Calculated properties

Calculations on interstitial oxygen in SrAl2O4 [P2_1, #4] (in the growth that favours it most) with r²SCAN with HSE06 band edges yield an E_form (E_F at midgap) of 2.20 eV.
With r²SCAN with HSE06 band edges, we obtain for interstitial S in Tl3BS3 [P21/m] (in the growth that favours it most) (remark: further charges may be stable) an E_form (E_F at midgap) of 0.52 eV.